crystal  space group  system  method  remark  result
CrRhPtPd  P4mm  V substituting for Cr, 1 in 8  r2SCAN  -  density of states within about 0.4 eV of the Fermi energy 0.799 states/eV per atom; degree of spin polarisation around EF 1.92 %; total magnetic moment per cell 2.53 Bohr magnetons; maximum local spin moment 2.761 Bohr magnetons
Ti2Ru3Ga  P4/mmm  (101) surface, 11.5 Å film  PET-OMat-S (machine-learned potential)  -  surface formation energy 2.49 J/m^2
β-Mn-type Al₂Mo₃C  -  -  r2SCAN  -  volume 13.4 A^3/atom
zirconium zinc sulfide (Zr₄Zn₂S)  C2/m, #12  (100) face, 8.9 Å film  r2SCAN  -  work function Φ 3.64 eV
zinc-blende ZnSe  F-43m  C substituting for Se, 1 in 16  r2SCAN  -  lattice parameter along the a axis 5.596 angstrom; mean distance between the dopant and its 4 nearest neighbours 1.993 angstrom; volumetric strain based on volume per atom -3.636 %
Zr2WTiTe8  C2/m  -  HSE06  -  calculated band gap 0.00 eV
ordered Mg₀.₅Cd₀.₅Se₀.₂₅Te₀.₇₅  R3m, #160  substitutional Bi impurity at the Te site (site 1 of 3), 1 in 12  r2SCAN+rVV10  doubtful: the moment doesn't fit the electron count, so bands are partly filled on this k-mesh  total magnetic moment per cell 0.778 Bohr magnetons; maximum local spin moment 0.231 Bohr magnetons
MgHN  Ama2, #40  (110) face, 7.0 Å film  HISS  -  calculated band gap 3.85 eV
intermetallic W₂Cr  Cmcm, #63  (001) face, 6.5 Å film  MS-PBEl  doubtful: it includes the strain energy of another functional's geometry  surface formation energy 3.51 J/m^2
Ca3Ga4Al2  C2/m  -  OFR2  -  density of states within about 0.2 eV of the Fermi energy 0.365 states/eV per atom
IrPdCuGa  F-43m  (110) surface, 8.4 Å film  r2SCAN+SOC  -  work function Φ 4.97 eV
PbInClI₂  -  substitutional Te impurity at the I site in a sheet, 25% Te  TASK  doubtful  IP 4.93 eV